Computed values

crystal  space group  system  functional  remark  result  experiment
KO4Cl  Pnma  (001) surface, 7.4 Å film  DFT (PBE)  -  average nearest-neighbor distance ⟨dNN⟩ 1.698 angstrom; film thickness (nucleus to nucleus) 6.610 angstrom; shortest interatomic distance 1.444 angstrom  -
Zn2PI  P3m1, No. 156  (11-20) facet, thickness t = 4.0 Å  PBE0@PBE  -  calculated band gap Eg 4.44 eV  -
GeBiSbSe4  R3m  -  hybrid DFT (HSE06)  doubtful: the step to a band edge, which was taken from another method's bands, may not hold here  calculated band gap Eg 0.18 eV  -
SrMgAlTaO6  F-43m  -  DFT (r2SCAN)  -  calculated band gap Eg 2.75 eV  -
CeCuBi  F-43m  (110) surface, 4.8 Å film  DFT (PBE)  -  vacuum work function 3.62 eV  -
ordered W0.5Mo0.5Se0.25Te1.75  Pm, No. 6  neutral tellurium antisite on the tungsten site (next to 2 Mo and 6 Te), 24 atoms per supercell, pure elements as reference  rev-vdW-DF2  doubtful: it includes the strain energy of another functional's geometry  formation energy E_f 2.65 eV  -
NiAs-type titanium monosulfide  -  -  DFT (PBE)  doubtful: it includes the strain energy of another functional's geometry  formation enthalpy -1.49 eV per atom  formation enthalpy -271.96 kJ/mol (NiAs type, 298 K)
PtNiSi2  P4mm, No. 99  (110) facet, thickness t = 6.9 Å  vdW-DF2  -  DOS within ~0.2 eV of EF 0.275 states/eV per atom  -